Computed values

- eta-Ti$_4$Cu$_2$O, Ni$_{\mathrm{Cu}}$, 1 in 8: r2SCAN substitutional energy -0.71 eV
- CaAlSi [I41md], Sb substituting for Si, 1 in 10: optB88-vdW (remark: doubtful: it includes the strain energy of another functional's geometry) substitutional energy 0.09 eV